Task: estimate the DFT-r2SCAN result for the (010) surface of MgBeGeO4 (Pnma).
Answer: valence band maximum below the vacuum level 5.32 eV

Task: estimate the DFT-PBEsol result for Nb2S3 (P-31m).
Answer: net spin moment 0.00 Bohr magnetons per atom

Task: estimate the DFT-HSE06 result for triclinic O₃₂Sb₂Sn₂₃Sr₇ (P1).
Answer: volume 19.0 Å3/atom

Task: estimate the DFT-r2SCAN result for rhombohedral Bi₃Li₄SbSe₈ (R3̄m).
Answer: formation enthalpy -0.79 eV/atom

Q: What does HSE06+D3 give for tetragonal AlP₂Sc (I4̄2d)?
A: The formation enthalpy is -0.82 eV/atom.

Task: estimate the DFT-PBEsol result for TiTa3Si2 (Cmmm).
Answer: shear modulus 125 GPa and Young's modulus of elasticity 311 GPa

Task: estimate the GW (G0W0 from HSE06) result for monoclinic Ga₁₁Ge₂In₁₂P₂₃ (Pm) (start: HSE06).
Answer: theoretical energy band gap 0.80 eV

Task: estimate the DFT-HSE06 result for orthorhombic Ba₅Bi₂Te₂ (Cmcm).
Answer: theoretical smallest direct gap 0.71 eV and theoretical energy gap including spin-orbit interaction 0.44 eV